Calculated properties

| formula | symmetry | system | theory | remark | relaxation volume for q = -2, E_F at the VBM [Å^3] | relaxation volume ΔV_rel of the -2 charge state, Fermi energy at the conduction band edge [Å^3] | linear strain dependence of the formation energy under in-plane biaxial tension on (001), defect charge -2, Fermi level pinned at the valence band edge [meV/%] | strain derivative of the defect formation energy for uniaxial stress along [100] (tensile strain positive), charge state -2, E_F at the VBM, minimum over defect orientations [meV/%] | maximum strain derivative of the defect formation energy over orientations, uniaxial tension along [100], charge state -2, Fermi level at the VBM [meV/%] |
|---|---|---|---|---|---|---|---|---|---|
| 4H-carborundum | #186 | gallium-scandium pair (Ga_{Si}–Sc_{Si}), ground-state structure at each charge state q | HSE06 | the pair may not be bound; not checked against measurements | 14.7 | 14.0 | -379 | -152 | -149 |